Simulation summary

Task: estimate the LDA result for β-strontium carbodiimide (#166).
Answer: calculated band gap 3.03 eV

Q: What does r2SCAN0 give for pyrochlore yttrium dititanate (#227)?
A: The highest Γ-point phonon frequency including LO-TO splitting is 821 cm-1.